compound, space group, case, theory, remark, result
pristine molybdenum (110) substrate, -, "surface Mo atom (bonded to H and 10 Mo, and to Si of the adsorbate; level with the adsorbate-free surface's top heavy atom; one of 2 alike) beside intact adsorbed SiH2(NHtBu)2, coverage 0.65 per nm²", r2SCAN on r2SCAN+rVV10 geometries, "at best metastable, as a reacted form is lower", initial-state Bader charge of Mo (no core hole) 0.10 e; atoms-in-molecules (AIM) charge on Mo with the core vacancy present and its charge counted -0.38 e
Mo atom dissolved interstitially in amorphous Al2SiO5, -, "charge +1, mean over cells' lowest sites", DFT-r2SCAN, a learned potential made the glass, atoms-in-molecules (AIM) charge on Mo 0.83 e; net magnetic moment (spin) 3 μB
pristine titanium (0001) substrate, -, "Mo atom (in Cl4Mo; bonded to 4 Cl, and to 3 Ti of the surface) of the adsorbed product of the step MoCl5 → MoCl4* + Cl*, coverage 0.84 per nm²", r2SCAN on r2SCAN+rVV10 geometries, the product may have lower forms, "initial-state Bader charge of Mo (no core hole) 0.22 e; atoms-in-molecules (AIM) charge on Mo with the core vacancy present and its charge counted 0.04 e; screening electrons gained by the adsorbate with the core hole (Bader count, which overstates charge transfer) 1.07"
Ni3Si, "Pm-3m, #221", "one added atom of molybdenum, having taken the site of one Ni, which it pushed off", DFT-r2SCAN, -, partial charge on molybdenum from Bader analysis 0.74 e; μ(Mo) 0.14 μB; trace of the relaxation volume tensor 25.4 Å3; minimum Mo-Ni distance 2.51 Å; minimum Mo-Si distance 2.61 Å